| Crystal | Case | Functional | Remark | Result |
|---|---|---|---|---|
| amorphous HfO₂ with 6.7 OH per 100 Å² of surface | dicarbonyl(cyclopentadienyl)cobalt adsorbed, 1.19 nm² supercell | transition-state theory on optB88-vdW//r2SCAN+rVV10 | not checked against measurements; one patch of a glass that a learned potential made | Arrhenius activation energy of molecular desorption (250 °C) 0.92 eV; log10 of the rate constant of molecular desorption in s⁻¹ (150 °C) 6.9; log10 of the rate constant of molecular desorption in s⁻¹ (250 °C) 9.0; log10 of the rate constant of molecular desorption in s⁻¹ (350 °C) 10.4; log10 of the rate constant of molecular desorption in s⁻¹ (450 °C) 11.4 |
| bare W(110) | reaction Hf(NMe2)4 → Hf(NMe2)3* + NMe2* (Hf(NMe2)4 = tetrakis(dimethylamido)hafnium) at a full inhibitor layer of phenylphosphonic acid (bound by PhPO3H2 → PC6H6O3* + ½ H2; 2.0 per nm²), 1.48 nm² cell | optB88-vdW//r2SCAN+rVV10 | not checked against measurements; other bonds change too | reaction energy (from the separated reactants to the adsorbed products) -0.55 eV |